First-principles data

optB88-vdW//rev-vdW-DF2 run on H adatom on Ru(0001) with 1.9 MeCp per nm² preadsorbed, 1.59 nm² cell (remark: the same calculation in rev-vdW-DF2 missed its lab check on clean surfaces) finished: formation energy (against H2(g)) = -0.58 eV